Within r2SCAN-D4//ωB97X-D3(BJ), gaseous NCl (name: nitrogen monochloride) (remark: not checked against measurements) is found to have a vertical ionization energy of 11.22 eV, an adiabatic ionization energy of 11.03 eV and a vertical electron affinity of 0.36 eV.